Calculated properties

crystal & space group & case & theory & remark & result \\
\hline
a free-standing (101) film of 5 cation layers cut from tetragonal (P42/nmc) HfO2 & - & indexed on a 3.6 × 3.6 × 5.2 Å cell, with 3 NH3 taken up on each face per 45 Å² cell & one-shot HSE06 on r²SCAN+rVV10 orbitals and geometries & not checked against measurements; it may have no barrier to the lower form; sensitive to the arrangement of H; only metastable; the k-mesh can miss a band edge & ionization energy averaged over both surfaces 5.16 eV; average electron affinity (EA) of the top and bottom surfaces 0.69 eV; theoretical VBM–CBM gap (counting any surface states) 4.46 eV \\
Ge_B next to an adsorbed H atom in freestanding single-layer h-BN & - & - & rev-vdW-DF2 & depends on the cell's size; not checked against measurements & binding energy for neutral pair from neutral constituents (> 0 is attractive) 3.52 eV \\
surface reaction Al(CH$_{3}$CH(CH$_{2}$)CH$_{3}$)2I(ads) → Al(CH$_{3}$CH(CH$_{2}$)CH$_{3}$)2(ads) + I(ads) on aluminum-terminated γ-TiAl(110) & - & - & harmonic transition-state theory on RPBE//rev-vdW-DF2 & only an estimate, as no saddle converged & base-10 logarithm of the forward reaction rate constant in s⁻¹ at 200 °C 12.7; base-10 logarithm of the forward reaction rate constant in s⁻¹ at 300 °C 12.7; base-10 logarithm of the forward reaction rate constant in s⁻¹ at 400 °C 12.6; log10 of the reverse rate coefficient in s⁻¹ per surface site at 300 °C, for unit coverages of the reacting species 10.6; log10 of the reactive sticking coefficient at 300 °C -6.2 \\
the reaction Al(N(CH3)2)3* + ScI3* → Al(N(CH3)2)3I* + ScI2* on Al/Sc-terminated Al3Sc(111) & - & - & rev-vdW-DF2 & this method missed its lab check & reaction barrier referenced to the separately adsorbed reactants 1.20 eV \\
amorphous Al$_{2}$O$_{3}$ with 7.2×10¹⁴ OH/cm² & - & reaction C2H5S* → C2H4 + S* + H* at a full inhibitor layer of ethanethiol (bound by EtSH + OH* → C2H5S* + H2O; 4.5 per nm²), surface cell area 1.11 nm² & r²SCAN+rVV10 & one patch of a glass that a learned potential made; the slab has a lower form & H–O separation at the saddle point for the bond that forms 1.29 Å; d$_{TS}$(S–C) of the bond cleaved in the reaction 2.69 Å; d$_{TS}$(C–H) of the bond cleaved in the reaction 1.37 Å; lower bound on the magnitude of the imaginary vibrational frequency at the transition state 1014 cm-1 \\
H_O (one H on an O site) in amorphous In-Ga-Zn oxide with In:Ga:Zn = 5:1:3 & - & 12 sampled electron trap sites, E$_{F}$ at the CBM & HISS & a learned potential made the glass; not checked against measurements & fraction of sites with stable charge state +1 100 % \\
clean Rh(111) surface & - & surface Rh atom (bonded to 9 Rh, and to C of the adsorbate; 0.1 Å above the adsorbate-free surface's top heavy atom; one of 2 alike) beside reacted CH2 (split into CH (on Rh) and H (on Rh)), adsorption density 1.01 nm⁻² & r²SCAN on r²SCAN+rVV10 geometries & other products may be lower & Rh Bader charge (ground state) 0.07 e; final-state partial charge on Rh from Bader analysis, including the charge of the core hole -0.07 e \\
amorphous In-Ga-Zn oxide (In:Ga:Zn = 5:1:6) & - & In atom (neighbours O at 2.05, 2.14, 2.26 and 2.33 Å; nearest metal Zn at 2.76 Å; 2.83 Å from the defect) with the most spin in its sphere at an O vacancy holding one H (charge 0; as H on metal; the missing O was bonded to 3 In and 1 Zn; nearest metals Zn at 1.9 Å, In at 2.5 Å, Zn at 2.6 Å, In at 2.6 Å and In at 2.8 Å) & HSE06 on r²SCAN geometries & not checked against measurements; a learned potential made the glass; the structure isn't a minimum in HSE06; it may ionize in a larger cell; this method's Ga and In couplings were 30 to 70% too small in two measured radicals; the isotropic part lacks core polarization; this form is never the stable one in HSE06 & ¹¹⁵In isotropic hyperfine coupling constant 3409 MHz; smallest-magnitude eigenvalue of the In-115 hyperfine matrix 3356 MHz; middle eigenvalue of the In-115 hyperfine matrix (ordered by magnitude) 3359 MHz; ¹¹⁵In hyperfine coupling tensor principal component (largest in magnitude) 3511 MHz \\
AgSbTe2 & P4/mmm & r2SCAN structure & PBEsol & without dispersion, so weakly bound layers or chains may lie too far apart; the lattice has imaginary phonons at 295 K in one or more functionals & ballistic conductance per unit area across the (001) plane 0.356 ×10¹⁵ S/m²; ballistic conductance per unit area across the (100) plane 0.468 ×10¹⁵ S/m²; ballistic conductance per unit area across the (110) plane 0.409 ×10¹⁵ S/m²; ballistic conductance per unit area across the (101) plane 0.480 ×10¹⁵ S/m²; ballistic conductance per unit area across the (111) plane 0.448 ×10¹⁵ S/m² \\
amorphous SiO2 with 4.1 OH per nm² & - & reaction [C2H2N3]* + MoO2Cl2 → Cl* + [C2H2N3]MoO2Cl at a full inhibitor layer of 1,2,4-triazole (bound by triazole + OH* → C2H2N3* + H2O; 3.4 per nm²), 1.45 nm² cell & ωB97M-V//r²SCAN+rVV10 & not checked against measurements; from a constrained structure, not a true saddle; one patch of a glass that a learned potential made; the slab has a lower form & TS energy relative to separated reactants 0.68 eV; ΔE‡ (from the adsorbed state) 1.74 eV \\
titanium carbide TiC & Fm$\bar{3}$m & H at an interstitial site (H$_{i}$), at 1 bar H$_{2}$, assuming no compound formation & r2SCAN & not checked against measurements & log10 of the equilibrium concentration of dissolved H in atoms per host atom at 100 °C -17.3; log10 of the equilibrium concentration of dissolved H in atoms per host atom at 400 °C -11.0; log10 of the equilibrium concentration of dissolved H in atoms per host atom at 800 °C -8.1 \\
antipolar Pbca phase of Hf$_{0.5}$Zr$_{0.5}$O$_{2}$ with 3.12% cation-site Gd and 1.56% anion-site F substitution & - & stress-free, Zr$_{16}$Hf$_{15}$GdO$_{63}$F SQS supercell, one configuration & HSE06 on r²SCAN+rVV10 geometries & not checked against measurements & relative energy with respect to the ferroelectric Pca2_1 phase -8.6 meV per formula unit \\
an intermediate of the gas-phase ligand exchange WF6 + AlH3 → WHF5 + AlH2F & - & singlet, with both the old and the new bonds & ωB97X-D3(BJ) & - & entropy change from the isolated reactants at 298 K and 1 bar -130.9 J/(mol K); length of the additional W-Al bond between the two reactants 3.01 Å; W-Al MBO (additional reactant–reactant bond) 0.17; Hirshfeld charge of the first reactant fragment -0.09 e \\
monoclinic Ga$_{2}$O$_{3}$ & - & Zn incorporated on the Ga sublattice next to H at an interstitial site (Zn$_{Ga}$–H$_{i}$), charge 0, on the Ga site with 4 O at 1.84 to 1.87 Å, atom: O with 1 H at 1.03 Å, 2 Ga at 1.90 to 2.03 Å and 1 Zn at 2.05 Å, 1.0 Å from the defect & PBEsol ΔSCF on r²SCAN geometries & such values missed their lab check & O 1s core-level shift relative to the same site in the perfect crystal 1.25 eV; O 1s core-level shift with respect to the site-averaged pristine bulk value 1.36 eV \\
clean Mo(110) surface & - & Ru atom (bonded to 7 C, and to Mo of the surface) of intact adsorbed tricarbonyl(2,3-dimethylbutadiene)ruthenium, adsorption density 0.89 nm⁻² & PBEsol ΔSCF on r²SCAN+rVV10 geometries & its lab check passed, but had no case like this; its calibration, in a metal, may not carry over; at best metastable, as a reacted form is lower; less sure for a transition metal in a compound & Ru 3d5/2 binding energy (referenced to the Fermi level, calibrated to one measured line) 280.58 eV \\
interstitial H in a non-crystalline In-Ga-Zn mixed oxide (In:Ga:Zn = 3:2:1 by moles of metal) & - & structure 4, 174 atoms per cell, E$_{F}$ = E$_{C}$, μ = ½E(H$_{2}$) & HISS & a learned potential made the glass; the activation energy is too high, to judge by measurements & E$_{form}$,min + E$_{mig}$ (long-range), charge +1 0.50 eV \\